Simulation summary

## initially bare Ge(100), with buckled dimers (p(2×2)), after adsorbing 12.5 Cl per nm², reaction HCl(g) → Cl(surface) + 1/2 H2(g), 1.28 nm² cell
rev-vdW-DF2//r2SCAN+rVV10 results
remark: r2SCAN+rVV10 missed its lab check on metals; a rebuilt layer, which a real surface needn't reach
mean ΔE_rxn from zero up to this coverage: -0.75 eV

## hydroxyl-covered β-Ga₂O₃(010) (terminal OH: 5.8/nm², bridging OH: 5.8/nm²) after an uptake of 2.9 HCl/nm², reaction HCl(g) → HCl(surface, split or whole), 1.37 nm² surface cell
r2SCAN+rVV10 results
remark: not checked against measurements
mean ΔE_rxn from zero up to this coverage: -1.47 eV
average reaction energy from 1.5 per nm² to this coverage: -1.32 eV

## AlN(10-10), with one OH on each top Al and one H on each top N, after adsorbing 1.1 HCl per nm², reaction HCl(g) → HCl(surface, split or whole), 0.93 nm² surface cell
RPBE//r2SCAN+rVV10 results
remark: not checked against measurements; the starting surface has a lower form
mean ΔE_rxn from zero up to this coverage: -0.25 eV

## initially bare amorphous InGaZnO4, after adsorbing 0.9 HCl per nm², reaction HCl(g) → HCl(surface, split or whole), 1.16 nm² cell
r2SCAN+rVV10 results
remark: not checked against measurements; one patch of a glass that a learned potential made
mean ΔE_rxn from zero up to this coverage: -2.62 eV

## initially bare Cu(110), after adsorbing 1.4 H per nm², reaction H(g) → H(surface), 0.72 nm² cell
r2SCAN+rVV10 results
remark: this method missed its lab check
mean ΔE_rxn from zero up to this coverage: -2.63 eV

## initially bare Mo(100), after adsorbing 10.1 F per nm², reaction F(g) → F(surface), 0.79 nm² cell
rev-vdW-DF2//r2SCAN+rVV10 results
remark: r2SCAN+rVV10 missed its lab check; r2SCAN+rVV10's magnetism here may be an artefact
mean ΔE_rxn from zero up to this coverage: -5.46 eV

## HCl-dosed m-ZrO₂(-111), initially clean, at an uptake of 6.8 HCl nm⁻², reaction HCl(g) → HCl(surface, split or whole), 1.33 nm² surface cell
rev-vdW-DF2//r2SCAN+rVV10 results
remark: not checked against measurements; a rebuilt layer, which a real surface needn't reach
mean ΔE_rxn from zero up to this coverage: -1.30 eV
average reaction energy from 5.3 per nm² to this coverage: -0.65 eV

## Cl-substituted, OH-terminated amorphous Al₂O₃ (rearranged, 1.8 OH nm⁻² replaced), reaction OH(surface) + HCl(g) → Cl(surface) + H2O(g), 1.11 nm² surface cell
r2SCAN+rVV10 results
remark: not checked against measurements; a rebuilt layer, which a real surface needn't reach; one patch of a glass that a learned potential made
mean ΔE_rxn from zero up to this coverage: -0.23 eV
average reaction energy from 0.9 per nm² to this coverage: -0.07 eV

## Si0.5Ge0.5(100)-(2×1), with one H on each dimer atom, after replacing 3.3 H per nm² by F, reaction H(surface) + HF(g) → F(surface) + H2(g), 1.23 nm² cell
(RPA+rSE)@PBEsol//r2SCAN+rVV10 results
remark: r2SCAN+rVV10 missed its lab check on metals; one random arrangement of the alloy
mean ΔE_rxn from zero up to this coverage: -1.15 eV

## S/Ir(111) with 11.8 S atoms nm⁻² adsorbed on the originally clean surface, reaction S(g) → S(surface), 0.76 nm² surface cell
RPBE//r2SCAN+rVV10 results
remark: r2SCAN+rVV10 missed its lab check; a rebuilt layer, which a real surface needn't reach
mean ΔE_rxn from zero up to this coverage: -3.56 eV

## clean RuAl(110) surface after uptake of 1.0 Br atoms/nm², reaction 1/2 Br2(g) → Br(surface), 1.00 nm² surface cell
rev-vdW-DF2//r2SCAN+rVV10 results
remark: r2SCAN+rVV10 missed its lab check; r2SCAN+rVV10's magnetism here may be an artefact
mean ΔE_rxn from zero up to this coverage: -2.16 eV

## clean GaN(10-10) surface after uptake of 18.3 F atoms/nm², reaction 1/2 F2(g) → F(surface), 0.99 nm² surface cell
rev-vdW-DF2//r2SCAN+rVV10 results
remark: not checked against measurements; a rebuilt layer, which a real surface needn't reach
mean ΔE_rxn from zero up to this coverage: -3.09 eV
average reaction energy from 12.2 per nm² to this coverage: -3.04 eV

## clean TiN(100) surface after uptake of 1.4 H atoms/nm², reaction 1/2 H2(g) → H(surface), 0.71 nm² surface cell
rev-vdW-DF2//r2SCAN+rVV10 results
remark: not checked against measurements
mean ΔE_rxn from zero up to this coverage: 0.26 eV

## hydroxylated rutile SnO2(110), with 4.7 terminal OH and 4.7 bridging OH per nm², after adsorbing 0.8 HF per nm², reaction HF(g) → HF(surface, split or whole), 1.29 nm² surface cell
HSE06//r2SCAN+rVV10 results
remark: not checked against measurements; sensitive to the slab's thickness
mean ΔE_rxn from zero up to this coverage: -0.80 eV

## rearranged form of bare C54-TiSi2(001), after adsorbing 23.0 H per nm², reaction 1/2 H2(g) → H(surface), 1.57 nm² surface cell
r2SCAN+rVV10 results
remark: not checked against measurements; a rebuilt layer, which a real surface needn't reach
mean ΔE_rxn from zero up to this coverage: -0.14 eV
average reaction energy from 15.3 per nm² to this coverage: -0.05 eV

## anatase TiO₂(101) after O-to-Cl exchange of 3.4 O atoms/nm² (2 Cl per O removed), starting from the clean surface, reaction O(surface) + Cl2(g) → 2 Cl(surface) + 1/2 O2(g), 1.16 nm² surface cell
HSE06//r2SCAN+rVV10 results
remark: not checked against measurements
mean ΔE_rxn from zero up to this coverage: 0.08 eV

## siloxane-bridged α-quartz SiO₂(0001) with 4.9 HBr/nm² adsorbed on the bare surface, reaction HBr(g) → HBr(surface, split or whole), 1.44 nm² surface cell
rev-vdW-DF2//r2SCAN+rVV10 results
remark: not checked against measurements; a rebuilt layer, which a real surface needn't reach
mean ΔE_rxn from zero up to this coverage: -0.71 eV
average reaction energy from 3.5 per nm² to this coverage: -0.68 eV

## Si₃N₄(10-10) (β phase, clean starting surface, 3.0 replacements nm⁻², each 2 N by 3 O), reaction 2 N(surface) + 3/2 O2(g) → 3 O(surface) + N2(g), 1.32 nm² surface cell
rev-vdW-DF2//r2SCAN+rVV10 results
remark: not checked against measurements; a rebuilt layer, which a real surface needn't reach; this coverage is unstable against its neighbours, or a lower structure was missed
mean ΔE_rxn from zero up to this coverage: -11.59 eV

## Si(111) terminated with 1 ML Cl (one per top Si atom) and carrying an extra 6.9 Cl/nm², reaction 1/2 Cl2(g) → Cl(surface), 1.15 nm² surface cell
(RPA+rSE)@PBEsol//r2SCAN+rVV10 results
remark: r2SCAN+rVV10 missed its lab check on metals; a rebuilt layer, which a real surface needn't reach
mean ΔE_rxn from zero up to this coverage: -1.21 eV

## OH-covered m-HfO₂(001) with 7.6 nm⁻² bridge-bonded OH, after one-for-one Cl-for-OH exchange of 5.7 OH nm⁻², reaction OH(surface) + 1/2 Cl2(g) → Cl(surface) + 1/2 O2(g) + 1/2 H2(g), 1.05 nm² surface cell
r2SCAN+rVV10 results
remark: not checked against measurements
mean ΔE_rxn from zero up to this coverage: 1.60 eV

## initially bare MgO(100), after replacing 0.7 O per nm² by 2 F each, reaction O(surface) + F2(g) → 2 F(surface) + 1/2 O2(g), 1.41 nm² surface cell
rev-vdW-DF2//r2SCAN+rVV10 results
remark: not checked against measurements
mean ΔE_rxn from zero up to this coverage: -4.32 eV

## HBr-adsorbed bixbyite In₂O₃(111) (3.4 HBr/nm², initially bare), reaction HBr(g) → HBr(surface, split or whole), 1.78 nm² surface cell
r2SCAN+rVV10 results
remark: not checked against measurements
mean ΔE_rxn from zero up to this coverage: -2.30 eV
average reaction energy from 1.7 per nm² to this coverage: -1.70 eV

## monolayer MoS₂ with 8.6 × 10¹⁴ cm⁻² of its sulfur atoms replaced by chlorine, reaction S(surface) + HCl(g) + 1/2 H2(g) → Cl(surface) + H2S(g), 1.40 nm² surface cell
HSE06//r2SCAN+rVV10 results
remark: not checked against measurements; a rebuilt layer, which a real surface needn't reach
mean ΔE_rxn from zero up to this coverage: 1.24 eV
average reaction energy from 5.7 per nm² to this coverage: 0.63 eV

## restructured, hydroxylated h-La₂O₃(0001) surface bearing OH, after uptake of 6.7 HCl molecules per nm², reaction HCl(g) → HCl(surface, split or whole), 1.20 nm² surface cell
HSE06//r2SCAN+rVV10 results
remark: not checked against measurements; a rebuilt layer, which a real surface needn't reach
mean ΔE_rxn from zero up to this coverage: -1.84 eV
average reaction energy from 5.0 per nm² to this coverage: -2.11 eV